Simulation summary

| Crystal | System | Theory | Remark | Shortest bond from adsorbate Rh to surface Rh [Å] | Shortest bond from adsorbate C to surface Rh [Å] | Longest Rh-C bond length within the adsorbate [Å] | Longest C-C bond length within the adsorbate [Å] |
|---|---|---|---|---|---|---|---|
| Rh(C2H4)2Cp adsorbed on Rh(211) precovered with 1.7 (Cp) per nm² | periodic surface cell of 1.78 square nanometres | rev-vdW-DF2 | the search may have missed a lower arrangement of the layer | 2.69 | 2.03 | 2.22 | 1.50 |